an isolated pair of neutral Sr and Os atoms (lowest electronic state found, relative to the separate atoms) was studied in scalar-relativistic CCSD(T) (remark: not checked against measurements; lacks spin-orbit coupling, which matters here; less sure, as one determinant describes the pair poorly), where its interaction energy (2.2 Å apart) equals -0.266 eV.
Within scalar-relativistic CCSD(T), an isolated pair of neutral P and Sr atoms (lowest electronic state found, relative to the separate atoms) (remark: not checked against measurements; less sure, as one determinant describes the pair poorly) is found to have an interaction energy (2.4 Å apart) of -0.449 eV.
Within scalar-relativistic MP2, an isolated neutral Ar–Ge atom pair (lowest potential curve found, separated-atom asymptote set to zero) (remark: not checked against measurements) is found to have an interaction energy (0.4 Å apart) of 2066.0 eV, an interaction energy (0.45 Å apart) of 1525.7 eV, an interaction energy (0.5 Å apart) of 1125.4 eV, an interaction energy (0.6 Å apart) of 608.3 eV, an interaction energy (0.7 Å apart) of 356.0 eV and an interaction energy (0.8 Å apart) of 224.5 eV.
an isolated pair of neutral F and Cl atoms (lowest electronic state found, relative to the separate atoms) was studied in scalar-relativistic Hartree-Fock (remark: not checked against measurements), where its interaction energy (0.35 Å apart) equals 1009.3 eV, its interaction energy (0.4 Å apart) equals 731.9 eV, its interaction energy (0.45 Å apart) equals 550.8 eV, its interaction energy (0.5 Å apart) equals 425.7 eV, its interaction energy (0.6 Å apart) equals 246.1 eV and its interaction energy (0.7 Å apart) equals 136.1 eV.
Within scalar-relativistic MP2, an isolated neutral Ru–Ir atom pair (lowest potential curve found, separated-atom asymptote set to zero) (remark: not checked against measurements; lacks spin-orbit coupling, which matters here) is found to have an interaction energy (1.1 Å apart) of 144.1 eV, an interaction energy (1.2 Å apart) of 85.16 eV, an interaction energy (1.3 Å apart) of 48.96 eV and an interaction energy (1.4 Å apart) of 26.67 eV.
an isolated neutral Cl–La atom pair (lowest potential curve found, separated-atom asymptote set to zero) was studied in scalar-relativistic CCSD(T) (remark: not checked against measurements), where its interaction energy (1.5 Å apart) equals 22.42 eV, its interaction energy (1.6 Å apart) equals 13.52 eV, its interaction energy (1.8 Å apart) equals 3.097 eV, its interaction energy (2 Å apart) equals -1.955 eV and its interaction energy (2.2 Å apart) equals -4.240 eV.
Within scalar-relativistic PBE0, an isolated neutral Rh–Ir atom pair (lowest potential curve found, separated-atom asymptote set to zero) (remark: not checked against measurements) is found to have an interaction energy (0.9 Å apart) of 407.7 eV and an interaction energy (1 Å apart) of 243.9 eV.
Within scalar-relativistic MP2, an isolated neutral Ga–Rb atom pair (lowest potential curve found, separated-atom asymptote set to zero) (remark: not checked against measurements) is found to have an interaction energy (2.6 Å apart) of 0.264 eV and an interaction energy (2.8 Å apart) of 0.004 eV.
an isolated pair of neutral Li and Ta atoms (lowest electronic state found, relative to the separate atoms) was studied in scalar-relativistic MP2 (remark: not checked against measurements; lacks spin-orbit coupling, which matters here), where its interaction energy (0.7 Å apart) equals 120.2 eV, its interaction energy (0.8 Å apart) equals 74.45 eV, its interaction energy (0.9 Å apart) equals 46.70 eV, its interaction energy (1 Å apart) equals 29.38 eV, its interaction energy (1.1 Å apart) equals 18.58 eV and its interaction energy (1.2 Å apart) equals 11.92 eV.
an isolated pair of neutral Ne and P atoms (lowest electronic state found, relative to the separate atoms) was studied in scalar-relativistic Hartree-Fock (remark: not checked against measurements), where its interaction energy (2.4 Å apart) equals 0.592 eV, its interaction energy (2.6 Å apart) equals 0.320 eV, its interaction energy (2.8 Å apart) equals 0.172 eV and its interaction energy (3 Å apart) equals 0.091 eV.
an isolated neutral V–Ge atom pair (lowest potential curve found, separated-atom asymptote set to zero) was studied in scalar-relativistic PBE0 (remark: not checked against measurements), where its interaction energy (0.6 Å apart) equals 667.5 eV, its interaction energy (0.7 Å apart) equals 396.7 eV, its interaction energy (0.8 Å apart) equals 249.5 eV, its interaction energy (0.9 Å apart) equals 158.9 eV, its interaction energy (1 Å apart) equals 100.8 eV and its interaction energy (1.1 Å apart) equals 63.52 eV.
an isolated neutral Mg–Hg atom pair (lowest potential curve found, separated-atom asymptote set to zero) was studied in scalar-relativistic PBE0 (remark: not checked against measurements), where its interaction energy (0.25 Å apart) equals 9080.2 eV, its interaction energy (0.3 Å apart) equals 5827.0 eV, its interaction energy (0.35 Å apart) equals 3931.2 eV, its interaction energy (0.4 Å apart) equals 2751.8 eV, its interaction energy (0.45 Å apart) equals 1970.9 eV and its interaction energy (0.5 Å apart) equals 1435.2 eV.
an isolated neutral H–Bi atom pair (lowest potential curve found, separated-atom asymptote set to zero) was studied in scalar-relativistic ωB97M-V (remark: not checked against measurements; lacks spin-orbit coupling, which matters here), where its interaction energy (1.1 Å apart) equals 6.293 eV, its interaction energy (1.2 Å apart) equals 2.823 eV, its interaction energy (1.3 Å apart) equals 0.578 eV, its interaction energy (1.4 Å apart) equals -0.842 eV and its interaction energy (1.5 Å apart) equals -1.702 eV.
Within scalar-relativistic Hartree-Fock, an isolated neutral Li–C atom pair (lowest potential curve found, separated-atom asymptote set to zero) (remark: not checked against measurements) is found to have an interaction energy (0.25 Å apart) of 345.1 eV, an interaction energy (0.3 Å apart) of 233.5 eV, an interaction energy (0.35 Å apart) of 162.3 eV, an interaction energy (0.4 Å apart) of 115.5 eV, an interaction energy (0.45 Å apart) of 84.29 eV and an interaction energy (0.5 Å apart) of 63.03 eV.
an isolated neutral Be–Rb atom pair (lowest potential curve found, separated-atom asymptote set to zero) was studied in scalar-relativistic ωB97M-V (remark: not checked against measurements), where its interaction energy (0.8 Å apart) equals 94.87 eV, its interaction energy (0.9 Å apart) equals 64.61 eV, its interaction energy (1 Å apart) equals 44.18 eV, its interaction energy (1.1 Å apart) equals 30.38 eV, its interaction energy (1.2 Å apart) equals 21.18 eV and its interaction energy (1.3 Å apart) equals 15.09 eV.
Within scalar-relativistic r2SCAN, an isolated neutral C–Na atom pair (lowest potential curve found, separated-atom asymptote set to zero) (remark: not checked against measurements) is found to have an interaction energy (0.3 Å apart) of 739.4 eV, an interaction energy (0.35 Å apart) of 524.0 eV, an interaction energy (0.4 Å apart) of 375.3 eV, an interaction energy (0.45 Å apart) of 271.7 eV, an interaction energy (0.5 Å apart) of 199.2 eV and an interaction energy (0.6 Å apart) of 111.3 eV.
Within scalar-relativistic CCSD(T), an isolated neutral N–La atom pair (lowest potential curve found, separated-atom asymptote set to zero) (remark: not checked against measurements) is found to have an interaction energy (1.1 Å apart) of 32.49 eV, an interaction energy (1.2 Å apart) of 15.99 eV, an interaction energy (1.3 Å apart) of 6.178 eV, an interaction energy (1.4 Å apart) of 0.463 eV and an interaction energy (1.5 Å apart) of -2.769 eV.
an isolated neutral Na–Mo atom pair (lowest potential curve found, separated-atom asymptote set to zero) was studied in scalar-relativistic CCSD(T) (remark: not checked against measurements), where its interaction energy (0.6 Å apart) equals 514.1 eV, its interaction energy (0.7 Å apart) equals 299.3 eV, its interaction energy (0.8 Å apart) equals 187.3 eV, its interaction energy (0.9 Å apart) equals 124.5 eV, its interaction energy (1 Å apart) equals 84.57 eV and its interaction energy (1.1 Å apart) equals 57.62 eV.
an isolated neutral In–Te atom pair (lowest potential curve found, separated-atom asymptote set to zero) was studied in scalar-relativistic PBE0 (remark: not checked against measurements), where its interaction energy (2.4 Å apart) equals -2.391 eV.
Within scalar-relativistic Hartree-Fock, an isolated neutral Cs–Re atom pair (lowest potential curve found, separated-atom asymptote set to zero) (remark: not checked against measurements) is found to have an interaction energy (0.9 Å apart) of 524.2 eV, an interaction energy (1 Å apart) of 337.3 eV and an interaction energy (1.1 Å apart) of 220.8 eV.
an isolated neutral Mg–Ca atom pair (lowest potential curve found, separated-atom asymptote set to zero) was studied in scalar-relativistic Hartree-Fock (remark: not checked against measurements), where its interaction energy (0.4 Å apart) equals 1128.8 eV, its interaction energy (0.45 Å apart) equals 816.8 eV, its interaction energy (0.5 Å apart) equals 600.9 eV, its interaction energy (0.6 Å apart) equals 348.2 eV, its interaction energy (0.7 Å apart) equals 220.2 eV and its interaction energy (0.8 Å apart) equals 150.0 eV.
an isolated neutral Ne–Sn atom pair (lowest potential curve found, separated-atom asymptote set to zero) was studied in scalar-relativistic CCSD(T) (remark: not checked against measurements), where its interaction energy (0.5 Å apart) equals 989.6 eV, its interaction energy (0.6 Å apart) equals 560.1 eV, its interaction energy (0.7 Å apart) equals 338.0 eV, its interaction energy (0.8 Å apart) equals 215.8 eV, its interaction energy (0.9 Å apart) equals 141.3 eV and its interaction energy (1 Å apart) equals 89.20 eV.
Within scalar-relativistic r2SCAN, an isolated neutral N–Fe atom pair (lowest potential curve found, separated-atom asymptote set to zero) (remark: not checked against measurements) is found to have an interaction energy (0.125 Å apart) of 8952.5 eV, an interaction energy (0.15 Å apart) of 6508.0 eV, an interaction energy (0.2 Å apart) of 3713.0 eV, an interaction energy (0.25 Å apart) of 2286.6 eV, an interaction energy (0.3 Å apart) of 1503.8 eV and an interaction energy (0.35 Å apart) of 1042.9 eV.
Within scalar-relativistic r2SCAN, an isolated pair of neutral B and Re atoms (lowest electronic state found, relative to the separate atoms) (remark: not checked against measurements; lacks spin-orbit coupling, which matters here) is found to have an interaction energy (1.3 Å apart) of 5.085 eV, an interaction energy (1.4 Å apart) of 0.991 eV, an interaction energy (1.5 Å apart) of -1.493 eV and an interaction energy (1.6 Å apart) of -2.905 eV.
Within scalar-relativistic MP2, an isolated neutral Mg–Pb atom pair (lowest potential curve found, separated-atom asymptote set to zero) (remark: not checked against measurements; lacks spin-orbit coupling, which matters here) is found to have an interaction energy (1.6 Å apart) of 12.36 eV, an interaction energy (1.8 Å apart) of 5.815 eV, an interaction energy (2 Å apart) of 2.421 eV, an interaction energy (2.2 Å apart) of 0.670 eV, an interaction energy (2.4 Å apart) of -0.180 eV and an interaction energy (2.6 Å apart) of -0.533 eV.
Within scalar-relativistic PBE0, an isolated pair of neutral Zn and Ru atoms (lowest electronic state found, relative to the separate atoms) (remark: not checked against measurements) is found to have an interaction energy (0.3 Å apart) of 8351.0 eV, an interaction energy (0.35 Å apart) of 5611.5 eV, an interaction energy (0.4 Å apart) of 3882.8 eV, an interaction energy (0.45 Å apart) of 2784.6 eV, an interaction energy (0.5 Å apart) of 2044.9 eV and an interaction energy (0.6 Å apart) of 1068.4 eV.
an isolated neutral Fe–Zr atom pair (lowest potential curve found, separated-atom asymptote set to zero) was studied in scalar-relativistic MP2 (remark: not checked against measurements), where its interaction energy (0.8 Å apart) equals 287.1 eV, its interaction energy (0.9 Å apart) equals 160.3 eV, its interaction energy (1 Å apart) equals 90.13 eV, its interaction energy (1.1 Å apart) equals 49.05 eV and its interaction energy (1.4 Å apart) equals -0.561 eV.
an isolated neutral Zn–Os atom pair (lowest potential curve found, separated-atom asymptote set to zero) was studied in scalar-relativistic Hartree-Fock (remark: not checked against measurements; lacks spin-orbit coupling, which matters here), where its interaction energy (1 Å apart) equals 168.0 eV, its interaction energy (1.1 Å apart) equals 106.9 eV, its interaction energy (1.2 Å apart) equals 69.39 eV, its interaction energy (1.3 Å apart) equals 46.17 eV, its interaction energy (1.4 Å apart) equals 31.33 eV and its interaction energy (1.5 Å apart) equals 21.00 eV.
Within scalar-relativistic LDA, an isolated neutral S–Ta atom pair (lowest potential curve found, separated-atom asymptote set to zero) (remark: not checked against measurements; lacks spin-orbit coupling, which matters here) is found to have an interaction energy (1.5 Å apart) of 6.603 eV, an interaction energy (1.6 Å apart) of 0.859 eV, an interaction energy (1.8 Å apart) of -5.124 eV and an interaction energy (2 Å apart) of -6.998 eV.
an isolated pair of neutral Ru and La atoms (lowest electronic state found, relative to the separate atoms) was studied in scalar-relativistic PBE0 (remark: not checked against measurements), where its interaction energy (0.35 Å apart) equals 9106.1 eV, its interaction energy (0.4 Å apart) equals 6297.6 eV, its interaction energy (0.45 Å apart) equals 4538.5 eV, its interaction energy (0.5 Å apart) equals 3350.1 eV, its interaction energy (0.6 Å apart) equals 1879.6 eV and its interaction energy (0.7 Å apart) equals 1080.8 eV.
an isolated neutral Ne–Ru atom pair (lowest potential curve found, separated-atom asymptote set to zero) was studied in scalar-relativistic CCSD(T) (remark: not checked against measurements), where its interaction energy (0.6 Å apart) equals 476.3 eV, its interaction energy (0.7 Å apart) equals 272.9 eV, its interaction energy (0.8 Å apart) equals 167.2 eV, its interaction energy (0.9 Å apart) equals 106.8 eV, its interaction energy (1 Å apart) equals 69.16 eV and its interaction energy (1.1 Å apart) equals 44.79 eV.
Within scalar-relativistic PBE0, an isolated pair of neutral H and La atoms (lowest electronic state found, relative to the separate atoms) (remark: not checked against measurements) is found to have an interaction energy (0.25 Å apart) of 746.5 eV, an interaction energy (0.3 Å apart) of 499.8 eV, an interaction energy (0.35 Å apart) of 348.6 eV, an interaction energy (0.4 Å apart) of 252.8 eV, an interaction energy (0.45 Å apart) of 189.3 eV and an interaction energy (0.5 Å apart) of 145.1 eV.